{"compound": "amorphous InGaZnO4", "system": "O atom (bonded to 2 In and 1 Zn; 3.60 Å from the defect) at interstitial H (charge -1; as a hydroxyl; nearest metals Zn at 2.2 Å, Zn at 2.4 Å, In at 2.8 Å, Ga at 2.9 Å and Zn at 3.1 Å)", "method": "r²SCAN", "remark": "such values missed their lab check; a learned potential made the glass; metals trap two of the electrons, and in HSE06 such forms are almost never as stable as charge +1; includes a lasting rearrangement of the glass", "¹⁷O quadrupole coupling constant (C_Q) [MHz]": 4.29, "quadrupolar asymmetry parameter ηQ": 0.47}
{"compound": "polar orthorhombic (Pca21) HfO2 with Lu on 6.25% of the cation sites and compensating vacancies on 1.56% of the O sites", "system": "stress-free, one quasi-random Hf30Lu2O63 cell, uniform polarization reversal with oxygen crossing the cation planes, through Pbcm", "method": "GGA-PBEsol", "remark": "not checked against measurements", "activation barrier for ferroelectric switching [meV per formula unit]": 169.2, "energy of the polarization-reversed state with respect to the starting state, for a fixed dopant arrangement [meV per formula unit]": 2.4, "spontaneous polarisation along c, taken as half the switched charge [μC/cm²]": 67.0}